crystal, space group, theory, result
RhPd₂Ga₈, No. 12, DFT-r2SCAN, reflectance at 450 nm 57 %; reflectance at 550 nm 61 %; reflectance at 633 nm 63 %; reflectance at 650 nm 64 %
Cu(HSeO3)2, P21/c, DFT-r2SCAN, bulk modulus 34 GPa
CsCr₂Cl₆, No. 162, r²SCAN+U+rVV10, theoretical smallest direct gap 0.16 eV
Hg2TeS, R3m, r²SCAN+rVV10, electric field gradient Vzz at Te 12.6 ×10²¹ V/m²; electric field gradient asymmetry η at the tellurium nucleus 0.00; electric field gradient Vzz at S -1.72 ×10²¹ V/m²; electric field gradient asymmetry η at the sulfur nucleus 0.00; magnitude of e²qQ/h at the S site 2.88 MHz; highest pure quadrupole resonance frequency of sulfur 1.44 MHz